First-principles data

gas-phase reaction NbCl5(py) → NbCl5 + pyridine, py: pyridine
functional: ωB97M-V//PBE0-D3(BJ)
remark: not checked against measurements
bond dissociation enthalpy at 298 K: 111.1 kJ/mol
Gibbs energy of reaction at 298 K and 1 bar: 60 kJ/mol
Gibbs energy of reaction at 500 K and 1 bar: 24 kJ/mol
Gibbs energy of reaction at 700 K and 1 bar: -11 kJ/mol

amorphous SiO2 film surface with an areal OH density of 4.1/nm², reaction [C2H3O2]* + Hf(MeCp)2Me(OMe) → Me* + [C2H3O2]Hf(MeCp)2(OMe) (Hf(MeCp)2Me(OMe) = methoxo(methyl)bis(methylcyclopentadienyl)hafnium) at a full inhibitor layer of acetic acid (bound by AcOH + OH* → C2H3O2* + H2O; 3.4 per nm²), less one molecule per cell,, surface cell area 1.45 nm²
functional: rev-vdW-DF2//r2SCAN+rVV10
remark: not checked against measurements; one patch of a glass that a learned potential made; the separated products may be too high; the slab has a lower form
reaction energy (from the separated reactants to the separated products): -0.72 eV

amorphous-phase InGaZnO4, O atom (bonded to 1 In and 2 Ga; 3.49 Å from the defect) at an O vacancy holding one H (charge -1; as H on metal; the missing O was bonded to 2 Ga and 1 Zn; nearest metals Ga at 1.9 Å, Zn at 2.5 Å, Ga at 2.9 Å, Ga at 3.1 Å and In at 3.6 Å)
functional: LAK on r2SCAN geometries
remark: such values missed their lab check; a learned potential made the glass; metals trap two of the electrons, and in HSE06 such forms are almost never as stable as charge +1; includes a lasting rearrangement of the glass
quadrupole coupling C_Q of ¹⁷O: 4.72 MHz

4H-SiC, N–F defect pair (N_i–F_C), 4H polytype, charge +1, spin 1/2, on the hexagonal site of C, about Cs symmetry, nucleus: Si with 4 C at 1.88 Å, 4.26 Å from the atom with the most spin
functional: DD-PBE0 on HSE06 geometries
remark: a lower, rearranged state exists
net spin on the atom (in its Voronoi cell): 0.018 electrons

non-crystalline Si3N4 with 4.3 surface NH2 and 4.3 surface NH per square nanometer, reaction [C4H11O3Si]* + Ru(tmm)(CO)3 → [C4H11O3Si]Ru(tmm)(CO)2* + CO (Ru(tmm)(CO)3 = tricarbonyl(trimethylenemethane)ruthenium) at a full inhibitor layer of butyltrihydroxysilane (bound by Si(nBu)(OH)3 + NH2* → SiC4H11O3* + NH3; 3.4 per nm²), lateral cell area 1.16 nm², under 10 Pa of gas
functional: transition-state theory on rev-vdW-DF2//r2SCAN+rVV10
remark: not checked against measurements; its edge-sharing tetrahedra may be unusually reactive; one patch of a glass that a learned potential made; the slab has a lower form; with estimated vibrations
Arrhenius activation energy of the reaction from the adsorbed state (250 °C): 2.13 eV
log10 of the rate constant of the reaction from the adsorbed state in s⁻¹ (250 °C): -7.1
log10 of the reverse rate constant in s⁻¹ (250 °C): 10.2
log10 of the reaction probability per collision (250 °C): -21.2

α-Co, Mg on a lattice site (Mg_Co)
functional: RPBE
local moment on the solute: -0.1 μB
change in the total moment from the defect: -2.8 μB

the gas-phase reaction SbH2(tBu) → SbH2 + tBu
functional: CCSD(T)//PBE0-D3(BJ)
bond dissociation enthalpy at 298 K: 212.7 kJ/mol

gaseous Co(EtCp)⁻, quartet, anion of: (ethylcyclopentadienyl)cobalt
functional: ωB97X-D3(BJ)
shortest Co-C distance (center to ligand): 2.206 Å
longest Co-C distance (center to ligand): 2.217 Å